Simulation summary

## interstitial O in amorphous InGaZnO4 of low density (5.24 g/cm³), at a site where it rests at charge 0 as a peroxide ion, with O bonded to Ga at 1.93 Å, Zn at 2.25 Å, In at 2.48 Å, and O bonded to Zn at 2.11 Å, In at 2.15 Å, Zn at 2.38 Å
DD-PBE0 results
remark: a learned potential made the glass; not checked against measurements, and a related check on crystals missed; one site in one model
transition level ε(0/−2) measured down from the CBM: 1.68 eV
transition level ε(0/−2) measured from the VBM: 2.24 eV